{"compound": "iridium monosilicide", "space_group": "#62", "system": "randomly distributed Si vacancies, 12.0 per 100 lattice sites, or 24% of the Si sites", "method": "DFT (PBEsol)", "remark": "a cell changed shape, which a film might not allow", "D_calc [g/cm^3]": 13.8, "volume change relative to the perfect crystal with the same number of lattice sites (uncertainty at least 0.5 percentage points) [%]": -8.7}
{"compound": "single H atom inserted into amorphous Ir45Ta55", "system": "mean over cells, no tunneling", "method": "r2SCAN + harmonic transition-state theory", "remark": "this method missed its lab check on diffusion barriers; for H in metallic glasses such barriers are mostly above the measured ones; a learned potential made the glass; may be off by several orders of magnitude", "base-10 logarithm of the diffusivity in m²/s at 25 °C": -23.1, "base-10 logarithm of the diffusivity in m²/s at 100 °C": -19.8, "base-10 logarithm of the diffusivity in m²/s at 400 °C": -13.8}
{"compound": "single interstitial Cu atom in a-Ti38B25N37", "system": "relaxed from the largest voids, mean over sites", "method": "RPBE on r2SCAN geometries", "remark": "not checked against measurements; a learned potential made the glass; the glass settled further at some sites", "solution energy referenced to bulk Cu [eV]": 1.07}
{"compound": "one Re atom on freestanding graphene containing a 55-77 Stone-Wales defect", "method": "RPBE on r2SCAN+rVV10 geometries", "remark": "the same calculation in r2SCAN+rVV10 missed its lab check; a second code binds it more weakly", "E_b at the lowest-energy site, relative to the free atom (positive = bound) [eV]": 2.12, "transition-state energy relative to the isolated atom, for passage through the sheet [eV]": 1.09}
{"compound": "InGaZnO4 (amorphous, low density, 5.24 g/cm³)", "system": "O atom (neighbours Ga at 1.87 Å (which has 4 O), Zn at 1.97 Å (3 O), In at 2.17 Å (5 O), Zn at 2.34 Å (3 O); 2.69 Å from the defect) at interstitial H (charge -1; as H on metal; nearest metals Zn at 1.6 Å, Zn at 1.8 Å, Zn at 3.3 Å, Ga at 3.4 Å and Ga at 3.7 Å)", "method": "DFT (r2SCAN)", "remark": "not checked against measurements; a learned potential made the glass; usually not the lowest form at this charge; without the cell's charged background, about 0.2 eV higher per unit of positive charge; with the core hole its sign may differ", "initial-state O 1s core-level binding energy shift relative to the O average in the defect-free film [eV]": -0.32, "change in the atom's initial-state O 1s binding energy on introducing the defect [eV]": -0.32}
{"compound": "dinickel silicide", "space_group": "#62", "system": "O interstitial defect", "method": "LAK + defect scattering theory", "remark": "not checked against measurements", "Δρ_0,avg/c in the dilute limit [μΩ cm per at.%]": 23.9}
{"compound": "non-crystalline TiO2 with 4.1 surface OH groups per square nanometer", "system": "H2O adsorbed on a full inhibitor layer of acetic acid (bound by AcOH + OH* → C2H3O2* + H2O; 4.1 per nm²), 1.46 nm² cell, gas at 10 Pa", "method": "transition-state theory on HSE06-D3(BJ)//r2SCAN+rVV10", "remark": "r2SCAN+rVV10 missed its lab check on layers' densities and losses; includes a rearrangement of the surface; one patch of a glass that a learned potential made", "log₁₀ of the equilibrium fractional surface coverage of the undissociated molecule at 250 °C, reactions excluded": -6.9}
{"compound": "rock-salt niobium monocarbide", "system": "r2SCAN structure", "method": "DFT (PBEsol)", "ballistic-limit conductance per cross-sectional area, current crossing the (001) plane [×10¹⁵ S/m²]": 0.921, "ballistic-limit conductance per cross-sectional area, current crossing the (110) plane [×10¹⁵ S/m²]": 1.05, "ballistic-limit conductance per cross-sectional area, current crossing the (111) plane [×10¹⁵ S/m²]": 1.10}
{"compound": "gas-phase reaction SiF3(NEtMe) → SiF3 + NEtMe", "method": "PBE0-D3(BJ)", "remark": "not checked against measurements", "bond dissociation enthalpy, ΔH_298 [kJ mol⁻¹]": 418.5, "ΔS of reaction at T = 298 K and p = 1 bar [J/(mol K)]": 186}
{"compound": "Al(CH3)Cl(a) → AlCl(a) + CH3(a) on the molybdenum (111) surface", "method": "RPBE//rev-vdW-DF2", "E_a from the adsorbed reactant [eV]": 0.37}
{"compound": "hydroxylated α-Al2O3(0001) surface with 15.3 bridging OH groups per nm²", "system": "Cl atom (bonded to Al; accepting 2 H bonds from O; one of 3 alike) of intact adsorbed AlCl3, coverage 0.73 per nm²", "method": "r2SCAN ΔSCF on r2SCAN+rVV10 geometries", "remark": "its lab check passed, but had no case like this", "Cl 2p3/2 binding energy (referenced to the vacuum level of the adsorbate-free surface, calibrated to one measured line) [eV]": 203.70}
{"compound": "amorphous Si3N4, surface groups: 4.3 NH2/nm² + 4.3 NH/nm²", "system": "reaction N-H* + Ru(EtCp)2 → N-Ru(EtCp)* + EtCpH (Ru(EtCp)2 = bis(ethylcyclopentadienyl)ruthenium) at a full inhibitor layer of HCOOH (bound by HCOOH + NH2* → CHO2* + NH3; 4.3 per nm²), less one molecule per cell,, 1.16 nm² cell, gas at 10 Pa", "method": "transition-state theory on r2SCAN+rVV10", "remark": "not checked against measurements; its edge-sharing tetrahedra may be unusually reactive; one patch of a glass that a learned potential made; the separated products may be too high; the slab has a lower form; with estimated vibrations", "E_A (Arrhenius) for volatile product desorption at 250 °C [eV]": 1.39, "log₁₀ of the Arrhenius prefactor for desorption of the gaseous reaction product, in s⁻¹, at 250 °C": 18.4, "log10(k_des/s⁻¹) of the gaseous product at 250 °C": 5.0}
{"compound": "the reaction SiH2* → SiH* + H* on Si-terminated tetragonal WSi2(112)", "method": "r2SCAN+rVV10//rev-vdW-DF2", "remark": "not checked against measurements", "surface reaction energy ΔE, each adsorbate in its own cell [eV]": -0.27}
{"compound": "polar orthorhombic (Pca21) HfO2 with Al on 12.5% of the cation sites, Ce on 6.25% of the cation sites and compensating vacancies on 3.12% of the O sites", "system": "stress-free, one quasi-random Hf26Al4Ce2O62 cell, uniform polarization reversal with the polar and spacer layers swapping roles", "method": "DFT (r2SCAN)", "remark": "not checked against measurements", "switching barrier E_b [meV per formula unit]": 21.3, "energy of the switched state relative to the initial state, with the dopant sites unchanged [meV per formula unit]": 10.2, "P_s along c (ΔP/2) [μC/cm2]": 35.1}
{"compound": "Sb-doped polar orthorhombic Hf0.5Zr0.5O2 (Pca2₁) with Sb on 6.25% of cation sites and charge-compensating vacancies on 1.56% of O sites", "system": "stress-free, one quasi-random Hf15Zr15Sb2O63 cell", "method": "DFT (LDA)", "remark": "not checked against measurements", "⟨ε_∞⟩": 5.49}
{"compound": "single interstitial Ir atom in a-SiO2", "system": "charge 0, mean over cells' lowest sites", "method": "r2SCAN+rVV10 on r2SCAN geometries", "remark": "not checked against measurements; a learned potential made the glass", "solution energy referenced to bulk Ir [eV]": 4.86, "solution energy relative to a free Ir atom [eV]": -2.72}
{"compound": "vacuum-separated HfO2 (111) slab containing 5 cation planes and constructed from the non-centrosymmetric orthorhombic structure (space group Pca2_1)", "system": "polar axis c, at -3% biaxial strain, with 1 × (OH⁻ added on the positive face and H⁺ added on the negative face) per 42 Å² cell", "method": "PBEsol on r2SCAN+rVV10 geometries", "remark": "not checked against measurements", "E_surf (mean of both faces, relative to the equally strained crystal and free H2O at 0 K) [J/m²]": 0.80, "energy relative to the bulk monoclinic (P21/c) phase without strain and free H2O at 0 K [meV per cation]": 354.3, "excess energy of the equally strained parent bulk over the zero-strain bulk monoclinic polymorph (P21/c) [meV per cation]": 143.3}
{"compound": "clean tungsten (110) surface", "system": "MoO2Cl2 adsorbed on a full inhibitor layer of butanethiol (bound by BuSH → C4H9* + S* + ½ H2; 2.7 per nm²), less one molecule per cell,, 1.48 nm² cell", "method": "optB88-vdW//r2SCAN+rVV10", "remark": "not checked against measurements", "non-dissociative adsorption energy (negative if bound) [eV]": -3.64}
{"compound": "amorphous In-Ga-Zn oxide (In:Ga:Zn = 1:1:4)", "system": "Ga atom (bonded to 4 O at 1.82 to 1.88 Å), defect-free, quenched sample 1", "method": "HSE06 on r2SCAN geometries", "remark": "such values missed their lab check; a learned potential made the glass", "nuclear quadrupole coupling constant C_Q of ⁷¹Ga [MHz]": 16.6}
{"compound": "CH2CHCHCHO + O → CH2CHCHCO + OH reaction with all species adsorbed on Ru(0001)", "method": "harmonic transition-state theory on rev-vdW-DF2", "remark": "this method missed its lab check on barriers", "lg(k_f/s⁻¹) at 200 °C, site-normalised, unit coverages": -0.9, "lg(k_f/s⁻¹) at 300 °C, site-normalised, unit coverages": 1.6, "lg(k_f/s⁻¹) at 400 °C, site-normalised, unit coverages": 3.3, "common logarithm of the rate constant of the back reaction in s⁻¹ per site, at 300 °C and unit coverages": 4.6}
{"compound": "SnO2 (P42/mnm) with Mo on 4.17% of the Sn sites (1.1×10²¹ cm⁻³)", "system": "periodic array of neutral dopants, at the undoped r2SCAN lattice, no spin-orbit coupling", "method": "HSE06 on r2SCAN geometries", "remark": "not checked against measurements", "mean energy of the lowest minority-spin Mo d level in the conduction band (above the valence band edge) [eV]": 5.13, "bottom of the lowest minority-spin Mo d level in the conduction band (above the valence band edge) [eV]": 4.86, "top of the lowest minority-spin Mo d level in the conduction band (above the valence band edge) [eV]": 5.34, "filling of the lowest minority-spin Mo d level in the conduction band [%]": 0.0, "share on Mo of the lowest minority-spin Mo d level in the conduction band [%]": 65}
{"compound": "CsK2 intermetallic", "space_group": "#194", "system": "r2SCAN structure", "method": "PBEsol + Boltzmann transport with a constant mean free path", "remark": "the same calculation in r2SCAN missed its lab check", "Hall carrier concentration n_H at 295 K (from the magnitude of the mean R_H) [×10²² cm⁻³]": 1.36, "Hall mobility at 295 K normalized to a 1 nm mean free path [cm2/V·s]": 1.22}
{"compound": "Mn-doped polar orthorhombic HfO2 (Pca2₁) with Mn on 3.12% of cation sites and charge-compensating vacancies on 1.56% of O sites", "system": "stress-free, one quasi-random Hf31MnO63 cell, single domain, axis 1 the long one and 3 along the polarization as counted from fluorite", "method": "DFT (LDA)", "remark": "not checked against measurements", "second-order elastic constant C44 [GPa]": 88, "second-order elastic constant C55 [GPa]": 92, "second-order elastic constant C66 [GPa]": 131}
{"compound": "hafnium nickel silicide HfNiSi", "space_group": "#62", "system": "r2SCAN structure, axes b < a < c", "method": "r2SCAN + spin-orbit coupling + Boltzmann transport with a constant relaxation time", "remark": "the same calculation in r2SCAN missed its lab check on Hall coefficients for a constant mean free path; a component's sign depends on the scattering that is assumed", "ordinary R_H at 295 K (H ∥ a, low-field limit, negative if electron-like) [×10⁻¹⁰ m³/C]": -145, "ordinary R_H at 295 K (H ∥ b, low-field limit, negative if electron-like) [×10⁻¹⁰ m³/C]": 36.6, "ordinary part of the weak-field Hall coefficient at 295 K for H//c (R_H < 0 if electron-like) [×10⁻¹⁰ m³/C]": 100, "ordinary R_H at 295 K (low-field limit, directional average, negative if electron-like) [×10⁻¹⁰ m³/C]": -2.53}